Computed values

1. FeAu7 (I4/mmm): HSE06 electronic density of states near the Fermi level (within about 0.4 eV) 0.298 states/eV per atom, maximum spin magnetic moment on a single atom 3.735 μ_B
2. tin carbide (P6_3/mmc): QSGW computed minimum direct band gap 0.522 eV
3. ordered CoGa0.75Al0.25 (R-3m): r²SCAN computed band gap 0.00 eV
4. La10Ag8ZnAu (I4/mmm): SevenNet-0 (machine-learned potential) formation enthalpy -0.33 eV atom⁻¹
5. LaTiP2 (R-3m): RPA@r²SCAN (remark: doubtful: it includes the strain energy of another functional's geometry) formation enthalpy -1.31 eV atom⁻¹
6. D019 Ti3Sn (P6_3/mmc), +1.5% uniaxial strain along [0001]: r²SCAN strain-induced change in total energy 2.049 meV/atom, tension-positive uniaxial stress 2.914 GPa
7. Ru2BiO6 (P-31m): PBEsol (remark: doubtful: the average over energy may be far from the value at the Fermi level itself, and can even change the other way) electronic density of states near the Fermi level (within about 0.2 eV) 0.795 states/eV per atom
8. NbWMoCo5 (Amm2): PBEsol+DMFT highest long-lived on-site d-electron moment in the paramagnetic (PM) phase 0.320 μ_B, largest instantaneous d-shell magnetic moment 1.758 μ_B, quasiparticle mass enhancement 1.440
9. C22H12Se4 (P-1): r²SCAN+rVV10+SOC V/N 11.4 Å3/atom
10. Zr2RuGe2 (P4/mbm): PBEsol compression modulus 169 GPa
11. ordered In0.5Al0.5As (P3m1), -1% biaxial strain in the (11-20) plane: r²SCAN strain-induced change in total energy 2.106 meV/atom, avg. in-plane stress (+ = tension) -1.323 GPa
12. Hg2SnSiP4 (Ama2): PET-MAD-S 1.6+D3(BJ) (machine-learned potential) compression modulus 71 GPa